Simulation summary

Calculations on an N dangling bond (backed by three Ga) with S in place of the N near the interface of Al2O3 on Al0.25Ga0.75N(0001) (1.2 Å into the Al0.25Ga0.75N from interface 2, the N face, (000-1), of Al0.25Ga0.75N against Al2O3) with HSE06 (remark: one site in one model; shallow levels aren't counted) yield a stable charge state for EF from EV to EC in Al0.25Ga0.75N of 0.00 e.

With r2SCAN, we obtain for an N dangling bond (backed by three Ga) with added H near the interface of SiO2 on the polar faces of Al0.25Ga0.75N (1.1 Å into the Al0.25Ga0.75N from interface 2, the N face, (000-1), of Al0.25Ga0.75N against SiO2) (remark: one site in one model; shallow levels aren't counted; a lower structure may be missing) a stable charge state for EF from EV to EC in Al0.25Ga0.75N of 0.00 e.